DFT results

manganese iron boride (MnFeB2) [Amm2]
functional: MACE-MPA-0 (machine-learned potential)
energy of formation: -0.5 eV per atom

CuAl2Se3I [Cm]
functional: r2SCAN+D3(BJ)
hole mass (harmonic mean over directions): 1.098 m_e

Pt5Au intermetallic [P4/mmm], biaxial ε_∥ = -1.2%, (001) plane
functional: HSE12
density of states within about 0.2 eV of the Fermi level: 0.895 states/eV per atom
mean in-plane stress, positive in tension: -0.618 GPa

ZnSnAsSb [I2_12_12_1]
functional: PET-OMAD-S (machine-learned potential)
energy of formation: -0.1 eV per atom

zinc molybdenum oxide (Zn3MoO6) [R-3]
functional: HSE06+BSE
binding energy of the lowest direct exciton: 0.671 eV
refractive index at 589 nm with excitons: 2.628

cesium scandium cadmium fluoride (CsScCdF6) [P312]
functional: hybrid DFT (HSE06)
remark: doubtful
hole mass (harmonic mean over directions): 6.528 m_e

DyAu3Ga2 intermetallic [P6/mmm]
functional: DFT (r2SCAN)
remark: doubtful
density of states within about 0.2 eV of the Fermi level: 1.196 states/eV per atom
spin polarisation near the Fermi level: -65.96 %

ordered AlP0.5As0.25Sb0.25 [P-4m2]
functional: GFN1-xTB (tight binding)
remark: without LO-TO splitting
top optical phonon: 423 cm⁻¹

NaGeCl3 [R3c], (0001)-plane biaxial strain: +2.25%, cell clamped out of plane
functional: GAM
energy relative to the unstrained cell: 0.698 meV/atom
mean in-plane stress, positive in tension: 0.450 GPa

Mg2Ni3PdAl2 intermetallic [I4mm]
functional: hybrid DFT (HSE06)
density of states within about 0.4 eV of the Fermi level: 0.354 states/eV per atom
highest zone-centre vibration of the computed cell: 353.0 cm⁻¹
energy of mixing from MgNi2Al and MgPd2Al in the P4/mmm structure: 11.13 meV/atom

Na2TeO4 [I4/mmm]
functional: hybrid DFT (HSE06)
energy of formation: -1.3 eV per atom
expt.: Na2TeO4 (phase not stated): formation enthalpy = -1270.7 kJ/mol (298 K)

V4CoAg intermetallic [P4/mmm], keeping the Ti4CoAg lattice
functional: PBEsol+SOC
density of states within about 0.2 eV of the Fermi level: 1.592 states/eV per atom
largest spin moment on one atom: 1.033 μB
largest orbital moment on one atom, in size: 0.038 μB